[r²SCAN+rVV10] adsorbate-free Nb(110), reaction ZnEt2 → ZnEt* + Et* (dissociative adsorption), periodic surface cell, 1.23 nm² (remark: not checked against measurements): precursor-state adsorption energy before reaction (negative = bound) = -1.81 eV, E(product) − E(separated reactants) = -2.85 eV, reaction energy ΔE, separated reactants → product, at the most favorable site found = -2.90 eV
[HSE06-D3(BJ)//r²SCAN+rVV10] β-ZrF4(-111), ligand transfer F* + AlCl(CH3)2 → Cl* + AlF(CH3)2, which hands Cl to a top Zr atom (originally bonded to 6 F), 1.80 nm² cell (remark: not checked against measurements): adsorption energy of the unreacted molecule (negative = exothermic) = -1.33 eV, overall reaction energy, separated reactants to separated products = 0.05 eV, reaction energy before product desorption, relative to the separated reactants = -1.35 eV, energy of the desorbed gaseous product relative to its adsorbed state = 1.39 eV
[HSE06-D3(BJ)//r²SCAN+rVV10] hydroxylated monoclinic-phase HfO2 (-111), OH site density 2.3 per nm² terminal plus 2.3 per nm² bridging, reaction O-Co(C5H5)* + H2O → O-Co(OH)* + CpH (co-reactant's ligand exchange; following O-H* + CoCp2 → O-Co(C5H5)* + CpH; the grafted Co is bonded to two O of the surface), periodic surface cell, 1.31 nm² (remark: not checked against measurements): precursor-state adsorption energy before reaction (negative = bound) = -1.29 eV, reaction energy ΔE, separated reactants → separated products = 0.23 eV, reaction energy ΔE, separated reactants → adsorbed products (before desorption) = -0.51 eV, energy needed to release the adsorbed product into the gas phase = 0.74 eV
[r²SCAN+rVV10] adsorbate-free Au(111), reaction TiCl4 → TiCl3* + Cl* (dissociative adsorption), periodic surface cell, 1.16 nm² (remark: not checked against measurements): precursor-state adsorption energy before reaction (negative = bound) = -0.68 eV, E(product) − E(separated reactants) = -0.28 eV
[r²SCAN+rVV10] mono-H-terminated Ge(111), one H per top-layer Ge, etch step (*Ge)2GeI2 + HI(g) → (*Ge)GeI3 + *GeH (HI breaking the Ge-Ge back bond; once the site has reacted with 1 HI), 1.25 nm^2 surface supercell (remark: not checked against measurements): adsorption energy of the unreacted molecule (negative = exothermic) = -0.27 eV, energy of the product relative to the separated reactants = -0.24 eV
[r²SCAN+rVV10] clean Si(001)-2×1 with a single As atom immediately beneath the site, reaction SiH2Cl2(g) → SiHCl2* + H* (dissociative adsorption) at the two atoms of one dimer (bare Si and bare Si), periodic surface cell, 2.36 nm² (remark: not checked against measurements): precursor-state adsorption energy before reaction (negative = bound) = -0.45 eV
[HSE06-D3(BJ)//r²SCAN+rVV10] clean Si(111)-2×2 with adatoms, reaction Ga(C2H5)3(g) → Ga(C2H5)2* + C2H5* (dissociative adsorption; Ga(C2H5)2 goes to the Si rest atom and C2H5 to the Si adatom) at an adatom and the nearest rest atom (bare Si and bare Si), 1.54 nm² cell (remark: not checked against measurements): precursor-state adsorption energy before reaction (negative = bound) = -1.50 eV, E(product) − E(separated reactants) = -3.09 eV
[HSE06-D3(BJ)//r²SCAN+rVV10] rutile SnO2(110), hydroxylated with 4.7 terminal OH/nm² and 4.7 bridging OH/nm², reaction OH* + AcOH → OAc* + H2O (surface group's replacement), periodic surface cell, 1.29 nm² (remark: not checked against measurements; sensitive to the slab's thickness): precursor-state adsorption energy before reaction (negative = bound) = -0.76 eV, reaction energy ΔE, separated reactants → separated products = -0.32 eV, reaction energy ΔE, separated reactants → adsorbed products (before desorption) = -0.49 eV, energy needed to release the adsorbed product into the gas phase = 0.17 eV
[rev-vdW-DF2//r²SCAN+rVV10] (0001) surface of α-Al2O3, hydroxylated with 15.3 bridging OH per nm², reaction O-H* + SiH3Me → O-SiH2Me* + H2 (first ligand exchange), slab area 1.37 nm² per cell (remark: not checked against measurements): energy of adsorption of the unreacted species (exothermic taken as negative) = -0.35 eV, overall reaction energy ΔE (isolated reactants → isolated products) = -0.74 eV, reaction energy from separated reactants to separated products at the most favorable site found = -1.02 eV, ΔE (separated reactants → adsorbed products, before desorption) = -0.84 eV, energy change on desorption of the product molecule (adsorbed → gas) = 0.10 eV
[HSE06-D3(BJ)//r²SCAN+rVV10 with a ωB97M-V cluster correction] α-cristobalite SiO2(101) slab with 4.9 single Si–OH groups per square nanometer of surface, reaction O-H* + Ti(C5Me5)(OMe)3 → O-Ti(C5Me5)(OMe)2* + MeOH (first ligand exchange), slab area 1.63 nm² per cell (remark: not checked against measurements): energy of adsorption of the unreacted species (exothermic taken as negative) = -1.33 eV, overall reaction energy ΔE (isolated reactants → isolated products) = -1.22 eV, ΔE (separated reactants → adsorbed products, before desorption) = -1.71 eV, energy change on desorption of the product molecule (adsorbed → gas) = 0.50 eV
[HSE06-D3(BJ)//r²SCAN+rVV10] H/Ge(001)-(2×1), H-covered everywhere but the reaction site, reaction Ga(CH3)3(g) → Ga(CH3)2* + CH3* (dissociative adsorption; Ga(CH3)2 goes to the Ge atom and CH3 to the Sn atom) at neighbouring atoms of two dimers in one row (bare Ge and bare Sn), periodic surface cell, 2.56 nm² (remark: not checked against measurements): precursor-state adsorption energy before reaction (negative = bound) = -0.82 eV, E(product) − E(separated reactants) = -2.08 eV
[rev-vdW-DF2//r²SCAN+rVV10] 3C-SiC(001) 2×1 covered by H, reaction AlCH3(g) + H* → AlH(CH3)* (insertion in a surface bond) at a surface Si atom, periodic surface cell, 1.52 nm² (remark: not checked against measurements): precursor-state adsorption energy before reaction (negative = bound) = -0.45 eV, E(product) − E(separated reactants) = -1.57 eV